Simulation summary

rev-vdW-DF2 run on reaction Al(CH3)(Cp)* → Al(CH3)* + (Cp)* on Al-terminated γ-TiAl(110) (remark: this method puts whole depositions too far uphill) finished: reaction energy relative to isolated adsorbed species, without coadsorbate interactions = -0.22 eV
rev-vdW-DF2 run on conversion of adsorbed CH3C(O)O and adsorbed oxygen into adsorbed CH2C(O)O and adsorbed OH on Mo(111) (remark: not checked against measurements) finished: reaction energy relative to isolated adsorbed species, without coadsorbate interactions = 0.26 eV
rev-vdW-DF2 run on bond scission of adsorbed Ru(PF3)2 that gives Ru(PF3)* and PF3* on the Al-terminated (100) surface of RuAl (remark: this method puts whole depositions too far uphill; an adsorbate has partly split) finished: reaction energy relative to isolated adsorbed species, without coadsorbate interactions = 0.46 eV
rev-vdW-DF2 run on the reaction SiH2N(CH3)2* → SiHN(CH3)2* + H* on Ru/Si-terminated CsCl-type RuSi(110) (remark: not checked against measurements) finished: reaction energy relative to isolated adsorbed species, without coadsorbate interactions = 0.17 eV